Simulation summary

[PET-OMat-S (machine-learned potential)] CoPSe (P213), (001) surface, 5.5 Å film: E_surf = 0.36 J m-2
[BEEF-vdW] Rh2AgSn2 (P4/mbm), (100) surface, 11.3 Å film: electron work function = 4.67 eV
[GGA-PBEsol] Y4CuIn (P21/m): V/N = 25.8 Å³ per atom
[GGA-PBEsol] D03-ordered Fe3Al, Ag_Fe defect (next to 8 Fe), 1 out of 24: average DOS within approximately ±0.4 eV of the Fermi level = 0.986 states/eV per atom, spin polarisation in the vicinity of the Fermi level = -27.54 %, largest local magnetic moment (spin contribution) = 2.386 Bohr magnetons
[DFT-LDA] Au4In (I4/m), (100) surface, 13.2 Å film (remark: doubtful: it includes the strain energy of another functional's geometry): E_surf = 1.12 J m-2
[r²SCAN] PdAsS (P213): average DOS within approximately ±0.4 eV of the Fermi level = 0.424 states/eV per atom
[GGA-PBEsol] Ag2CdZn3Ga2S8 (P1): theoretical width of the largest electronic gap close to E_F = 1.405 eV, theoretical HOMO-LUMO gap = 1.405 eV
[GGA-PBEsol] GdCuO2, slab cut parallel to the (11-20) plane, film thickness ~7 Å, plane indexed on the ordered lattice, Ga replacing the outermost Gd atoms: avg. NN distance r_NN = 1.896 Å, vertical distance between the top and bottom atoms = 4.892 Å, separation between a replacement atom and the closest atom in the rest of the thin film = 1.886 Å
[HSE] Cu3AlS4 (I-42m), neutral V_Cu defect (site 2 of 2), 40 atoms per supercell, pure elements as reference (remark: doubtful: it includes the strain energy of another functional's geometry): E_f = 2.35 eV
[r²SCAN] NaTi5Se8 (C2/m), neutral V_Se defect (site 4 of 4), 28 atoms per supercell, pure elements as reference: E_f = 3.04 eV
[r²SCAN] Ir3Rh (I4/mmm): cell length a = 3.831 Å, unit cell dimension c = 15.34 Å, mass density = 20.05 g/cm³, avg. NN distance r_NN = 2.699 Å, minimum atomic pair distance r_min = 2.698 Å
[HSE] Pd5NiGeSi2 (Amm2), (0 1 0) facet, 16.9 Å slab (remark: doubtful: it includes the strain energy of another functional's geometry): E_surf = 1.47 J m-2
[r²SCAN] In2Al2PAs3 (Pmm2), Si_P defect, 1 out of 4: cell length a = 4.134 Å, b = 8.242 Å, unit cell dimension c = 5.868 Å, average nearest-neighbor distance at the 4-coordinate dopant site = 2.495 Å, per-atom volume change ΔV/V_0 = 0.693 %
[r²SCAN] SrAuAg (Pnma), La_Sr defect, 1 out of 8: cell length a = 7.584 Å, b = 4.720 Å, unit cell dimension c = 8.321 Å, average nearest-neighbor distance at the 16-coordinate dopant site = 3.528 Å, per-atom volume change ΔV/V_0 = -0.256 %
[HSE] FeGaAl (I4mm): theoretical VBM–CBM gap = 0.97 eV
[GGA-PBEsol] Cs4KH5 (R-3m), (11-20) facet, 6.5 Å slab: electron affinity (EA) = 1.15 eV